compound, symmetry, case, theory, remark, surface energy [J/m²], experiment
rhombohedral SiC3(11-20) surface, R3m, slab thickness = 7.1 Å, PBE+rVV10L, doubtful: it includes the strain energy of another functional's geometry, 2.37, -
hexagonal ordered CuTe0.5Se0.5(11-20) surface, P-6m2, slab thickness = 10.1 Å, GGA-PBEsol, doubtful: it includes the strain energy of another functional's geometry, 0.81, -
In2GaAsSb2, Imm2, "(010) surface, 13.3 Å film", r²SCAN, -, 0.48, -
Cu3Au-type Sc3In(111) surface, -, slab thickness = 10.3 Å, GGA-PBE, doubtful: it includes the strain energy of another functional's geometry, 1.13, -
NiAg3, Pm-3m, "(111) surface, 9.0 Å film", EAM (force field), -, 1.01, -
tetragonal LaNi2Ge2(100) surface, I4/mmm, slab thickness = 8.3 Å, LDA, doubtful: it includes the strain energy of another functional's geometry, 1.50, -
TiNbN2, I41/amd, "(001) surface, 6.4 Å film", MACE-MPA-0 (machine-learned potential), -, 1.09, -
theta-Al2O3, C2/m, "(100) surface, 5.8 Å film", PET-OMAD-S (machine-learned potential), -, 0.69, Al2O3 (phase not stated): mean surface energy = 0.905 J/m² (polycrystal)